Crystal, System, Method, Mean length of the stretching bonds [Å]
alpha-cristobalite SiO2 (101) surface carrying 4.9 × 10¹⁴ single silanols/cm², "band of the O-H stretch of weakly hydrogen-bonded OH bonded to Si (2 modes per cell) at the reacting site before the step O-Ru(C5H5)* + HCOOH → O-Ru(O2CH)* + CpH (earlier: RuCp2 binds at O-H and loses Cp as CpH), cell covering 1.6 square nanometres", DFT-PBEsol, 0.985